Simulation summary

monoclinic Fe(BF4)F (space group C2/c, No. 15); r²SCAN+U; mean Bader basin volume (Fe) 10.1 Å³; mean Bader basin volume (B) 1.0 Å³; mean Bader basin volume (F) 15.3 Å³
Ca2RhPuO6 (space group P21/c); r²SCAN+U; mean Bader charge (Ca) 1.60 e; mean Bader charge (Rh) 1.43 e; mean Bader charge (Pu) 2.48 e; mean Bader charge (O) -1.18 e
Ba2AuSe (space group Cmcm); r²SCAN+rVV10; unscreened plasma energy of free electrons 2.65 eV; least unscreened plasma energy over polarisations 0.94 eV; lowest plasmon 8.77 eV; sunlight absorbed by an opaque piece 68 %; daylight through a 10 nm film 72 %; width of hyperbolic range 0.46 eV
TaV3Te8 (space group R-3m); r²SCAN+rVV10; electrons per atom (filled shells, Te 5p) 4.3; band centre from the Fermi level (filled shells, Te 5p) -2.80 eV
Rh6Ga5Ge (space group Cmmm); r²SCAN; states at the Fermi level per eV per atom of its element (Rh 4d) 0.44; states at the Fermi level per eV per atom of its element (Ga 4s) 0.085; states at the Fermi level per eV per atom of its element (Ga 4p) 0.14; states at the Fermi level per eV per atom of its element (Ge 4s) 0.15; states at the Fermi level per eV per atom of its element (Ge 4p) 0.16
tetragonal La2Ni3AuSb4 (space group P-4m2, No. 115); r²SCAN; nearest neighbours (Ni–Sb) 2.50 Å; nearest neighbours (Au–Sb) 2.70 Å; nearest neighbours (La–Ni) 3.40 Å
trigonal BiCoRuO6 (space group P312, No. 149); r²SCAN+U; permittivity at 633 nm (ε1) 0.96; permittivity at 633 nm (ε2) 7.9
trigonal MgCu2P2 (space group P-3m1, No. 164); r²SCAN; colour CIELAB (L*) 75; colour CIELAB (a*) -4; colour CIELAB (b*) 35; colour CIELAB (C*) 35
monoclinic Pd(SeO3)2 (space group P2_1/c, No. 14); r²SCAN; distance to the next valence band 0.13 eV
CaCu3 (space group R-3m); r²SCAN; elastic constant (C11) 124 GPa; elastic constant (C12) 64.1 GPa; elastic constant (C13) 61.5 GPa; elastic constant (C33) 148 GPa; elastic constant (C44) 33.9 GPa; elastic constant (C14) 4.4 GPa
cubic LaRh4Bi (space group F-43m, No. 216); r²SCAN; mean Bader charge (La) 1.44 e; mean Bader charge (Rh) -0.46 e; mean Bader charge (Bi) 0.39 e
La2WO6 (space group P212121); r²SCAN; hole mass (along a) 6.5 m_e; hole mass (along c) 9.7 m_e; hole mass (along b) 14 m_e
orthorhombic TlV2SbO8 (space group Pnma, No. 62); r²SCAN shifted to the HSE06 gap; refractive index at 589 nm (along a) 2.13; refractive index at 589 nm (along b) 2.07; refractive index at 589 nm (along c) 2.14
La4RhSi3 (space group Pmm2); r²SCAN; electrons per atom (filled shells, La 5d) 2.2; band centre from the Fermi level (filled shells, La 5d) -1.93 eV; electrons per atom (filled shells, La 4f) 0.2; band centre from the Fermi level (filled shells, La 4f) -1.59 eV; electrons per atom (filled shells, Rh 4d) 8.3; band centre from the Fermi level (filled shells, Rh 4d) -2.59 eV
Ba3P14 (space group P21/c); r²SCAN; electrons per atom (filled shells, Ba 5p) 6.0; band centre from the valence band top (filled shells, Ba 5p) -12.97 eV; electrons per atom (filled shells, P 3p) 3.6; band centre from the valence band top (filled shells, P 3p) -3.02 eV
trigonal TlNiMo2O8 (space group P-3m1, No. 164); r²SCAN+U shifted to the HSE06 gap; refractive index at 589 nm (across c) 2.38; refractive index at 589 nm (along c) 2.66
trigonal ordered Hf0.25Ti0.75As0.5P0.5 (space group P3m1, No. 156); r²SCAN; states at Fermi level with spin-orbit coupling 0.35 per eV per atom
Rb2MoOBr5 (space group I4mm); r²SCAN+U+rVV10; Neel temperature 5.3 K; mean field temperature 13 K; Curie Weiss temperature -13 K; magnon bandwidth 6.6 meV; fastest magnon speed 5.2 km/s
Mg3Rh2Pd (space group P4/mmm); r²SCAN; absorption of a small sphere in water (400 to 700 nm) 24 μm²/μm³; absorption of a small sphere in water (700 to 1350 nm) 5.6 μm²/μm³
monoclinic LiYAs2O7 (space group C2, No. 5); r²SCAN; energy of formation -2.14 eV per atom
tetragonal Ca2Au2Bi (space group P4/mbm, No. 127); r²SCAN+rVV10; field gradient Vzz (Ca) 2.02 ×10²¹ V/m²; field gradient's asymmetry (Ca) 0.81; quadrupole coupling size (Ca) 1.99 MHz; highest NQR line (Ca) 0.396 MHz; field gradient Vzz (Bi) 8.58 ×10²¹ V/m²; field gradient's asymmetry (Bi) 0.00
monoclinic BaLaAgO3 (space group P2_1/m, No. 11); r²SCAN; bulk modulus 78 GPa
monoclinic BaAuSb3 (space group P2_1/m, No. 11); r²SCAN+rVV10; resistivity times mean free path along worst axis 123 ×10⁻¹⁶ Ω m²
tetragonal Ti4CO (space group I4_1md, No. 109); r²SCAN; field gradient Vzz (C) 0.45 ×10²¹ V/m²; field gradient's asymmetry (C) 0.80; field gradient Vzz (O) 0.12 ×10²¹ V/m²; field gradient's asymmetry (O) 0.11; quadrupole coupling size (O) 0.076 MHz; highest NQR line (O) 0.023 MHz
monoclinic Fe3Ir8 (space group C2/m, No. 12); r²SCAN; elastic constant (C46) -0.7 GPa
monoclinic NbVO5 (space group P2_1/c, No. 14); r²SCAN + spin-orbit coupling; valence spin splitting 0.00 meV; valence spin splitting coefficient α 0.00 eV Å; conduction spin splitting 0.00 meV; conduction spin splitting coefficient α 0.00 eV Å
Mn2AsO6 (space group P42/mnm); r²SCAN+U; wavelength (dip in reflectance) 600 nm; reflectance (dip in reflectance) 14 %
tetragonal CaLa5Y4 (space group P4/mmm, No. 123); r²SCAN; elastic constant (C11) 60.4 GPa; elastic constant (C12) 2.7 GPa; elastic constant (C13) 23.3 GPa; elastic constant (C33) 38.1 GPa; elastic constant (C44) 28.5 GPa; elastic constant (C66) 15.0 GPa
trigonal CrPaRuO6 (space group P-31c, No. 163); r²SCAN+U; calculated least direct gap 0.25 eV; calculated band gap with spin-orbit coupling 0.22 eV
Ag3Cr(NH3)6(CN)6·2H2O (space group P-1); r²SCAN+rVV10; effective density of valence states at 300 K 6e+20 per cm³; distance to the next valence band of its spin 0.75 eV; distance to the valence top of the other spin 0.00 eV
orthorhombic Ba2SrPt (space group Pnna, No. 52); r²SCAN; energy of formation -0.58 eV per atom
orthorhombic Cs2AgBaBr5 (space group Cmc2_1, No. 36); r²SCAN+rVV10; electron mass (along a) 0.31 m_e; electron mass (along c) 0.44 m_e; electron mass (along b) 0.56 m_e